Computed values

formula & symmetry & case & functional & film thickness t from the outermost nuclear positions [Å] & smallest interatomic separation [Å] \\
\hline
CaMgH4 & P21/m & (100) surface, 17.3 Å film & GGA-PBE & 18.54 & 1.789 \\